First-principles data

formula  symmetry  case  measured  functional  remark  result
barium strontium hafnium oxide (BaSrHf2O6)  No. 123  -  -  r2SCAN  doubtful: it includes the strain energy of another functional's geometry  ΔH<sub>f</sub> -3.73 eV atom⁻¹
GaAlNSb  Pmc2<sub>1</sub>  -  -  r2SCAN  doubtful: it includes the strain energy of another functional's geometry  ΔH<sub>f</sub> -0.27 eV atom⁻¹
WNBr  Cmmm  -  -  MS2  -  N(E) within ~0.2 eV of E<sub>F</sub> 0.652 states/eV per atom
Al2B2N3As  P-6m2  -  -  HSE06@PBE  -  calculated VBM–CBM gap 0.93 eV
EuPd<sub>2</sub>As<sub>2</sub>  P4/mmm  -  -  PBE  -  ΔH<sub>f</sub> -0.78 eV atom⁻¹
NaBaZrBiO<sub>6</sub>  F-43m  (001) biaxial strain, ε = -0.5%  -  PET-OMat-S (machine-learned potential)  -  strain energy E<sub>s</sub> 0.726 meV/atom; ⟨σ<sub>∥</sub>⟩ (tension positive) -1.565 GPa
Zr<sub>3</sub>TiO<sub>8</sub>  I-42m  (110) biaxial strain, ε = -2%  -  PBEsol  -  volume 10.8 Å^3/atom
NbWS<sub>4</sub>  -  atomically thin sheet, both in-plane lattice constants changed by +0.8%  -  GFN1-xTB (tight binding)  without LO-TO splitting  highest phonon wavenumber at q = 0 (without LO–TO splitting) 404 1/cm
In<sub>5</sub>AlN<sub>6</sub>  Cm  uniaxial strain ∥ [100]: +0.75%  -  PET-OMAD-S (machine-learned potential)  -  volume 14.6 Å^3/atom
NaLuO<sub>2</sub>  R-3m  -  -  PBEsol  -  calculated minimum direct band gap 3.580 eV
VMo<sub>2</sub>NiSi<sub>2</sub>  Pmma  -  -  SevenNet-0 (machine-learned potential)  -  volume 13.6 Å^3/atom
GaBSb<sub>2</sub>  P3m1  -  -  r2SCAN  -  Debye temperature from elastic constants 327.8 K
TaNb<sub>3</sub>V<sub>2</sub>C<sub>3</sub>  Cm  -  -  MACE-MPA-0 (machine-learned potential)  -  K<sub>0</sub> 240 GPa
Mo<sub>5</sub>Ge<sub>3</sub>  I4/mcm  (001) biaxial strain, ε = -0.8%  -  r2SCAN  -  N(E) within ~0.4 eV of E<sub>F</sub> 0.614 states/eV per atom; strain energy E<sub>s</sub> 2.729 meV/atom; ⟨σ<sub>∥</sub>⟩ (tension positive) -3.767 GPa
Nb<sub>2</sub>CuCo  P4/mmm  uniaxial strain ∥ [110]: -3%  -  PBE  -  length of lattice vector a 2.756 Å; lattice constant c 7.713 Å; mass density 8.752 g/cm³; nearest-neighbor distance averaged over all atoms 2.659 Å; minimum first-shell distance around Co 2.627 Å; maximum distance from Co to its first-shell neighbors 2.756 Å
Ru<sub>3</sub>Ir<sub>2</sub>Co  P-3m1  uniaxial strain ∥ [0001]: -1.5%  -  PBE  -  net magnetization 0.20 Bohr magnetons per atom
Ta<sub>2</sub>AuPd  Pmmm  -  -  PBE  -  mass density 16.29 g/cm³; nearest-neighbor distance averaged over all atoms 2.816 Å; length of lattice vector a 2.849 Å; unit cell dimension b 4.190 Å; lattice constant c 5.681 Å; Pd-site bond length averaged over the 12 nearest neighbours 2.877 Å
Ba<sub>2</sub>CaTi<sub>3</sub>O<sub>9</sub>  P4/mmm  -  -  PBEsol  -  average electron effective mass 0.56 mₑ
CuZnSn<sub>2</sub>O<sub>6</sub>  R3  -  -  PBE  -  N(E) within ~0.2 eV of E<sub>F</sub> 0.416 states/eV per atom; spin polarisation near the Fermi level -99.97 %; largest atomic spin magnetic moment 0.622 Bohr magnetons
MoNb<sub>4</sub>N<sub>5</sub>  Immm  -  -  PBE+SOC  doubtful: it includes the strain energy of another functional's geometry  ΔH<sub>f</sub> -0.99 eV atom⁻¹
BaSr<sub>2</sub>O<sub>3</sub>  P-3m1  P-3m1-ordered, unlike-pair fraction 17%  -  LDA  -  calculated VBM–CBM gap 2.31 eV
RhGe  Pnma  -  -  PBEsol  -  N(E) within ~0.2 eV of E<sub>F</sub> 0.433 states/eV per atom
Ga<sub>4</sub>PAs<sub>3</sub>  Amm2  uniaxial strain ∥ [100]: +3.6%  -  PBE  -  maximum distance from P to its first-shell neighbors 2.469 Å; mean transverse normal strain -0.774 %
Nb<sub>2</sub>CN  Imma  -  -  PBE  -  volume 11.1 Å^3/atom
CoAl<sub>7</sub>  Pmmm  +1.5% biaxial strain in (001), no Poisson relaxation  -  r2SCAN  -  N(E) within ~0.2 eV of E<sub>F</sub> 0.338 states/eV per atom
Ga<sub>2</sub>Al<sub>2</sub>N<sub>3</sub>Sb  Pm  -  -  PBEsol  -  Sb-site bond length averaged over the 4 nearest neighbours 2.552 Å
Hg<sub>2</sub>SSe  P3m1  uniaxial strain ∥ [0001]: +1.5%  -  PBE  -  volume 29.0 Å^3/atom
YSc<sub>2</sub>Al<sub>3</sub>N<sub>6</sub>  Cm  -  -  PBEsol  -  mass density 4.532 g/cm³; nearest-neighbor distance averaged over all atoms 2.085 Å; length of lattice vector a 16.00 Å; unit cell dimension b 3.073 Å; lattice constant c 5.410 Å; conventional unit-cell parameter β 108.7 °
Zr<sub>2</sub>CN  P4/mmm  uniaxial strain ∥ [100]: +1.5%  -  PET-MAD-S 1.6 (machine-learned potential)  -  lowest zone-center optical phonon frequency (negative if imaginary) 187.2 1/cm
RuSTe  Cm  (001) biaxial strain, ε = +1%  -  PBEsol  -  volume 19.9 Å^3/atom
Mo<sub>2</sub>ZrSi<sub>2</sub>  I4/mmm  -  -  PBE  -  N(E) within ~0.2 eV of E<sub>F</sub> 0.865 states/eV per atom
zincblende HgS  -  -  C11 81.3 GPa (cubic), C12 62.2 GPa (cubic), C44 26.4 GPa (β, 300 K)  PBEsol  -  Voigt–Reuss–Hill shear modulus 15.88 GPa; Hill Young's modulus E<sub>H</sub> 43.79 GPa; elastic stiffness c11 71.13 GPa; elastic stiffness c12 54.69 GPa; elastic stiffness c44 24.63 GPa; Poisson's ratio (Hill) 0.379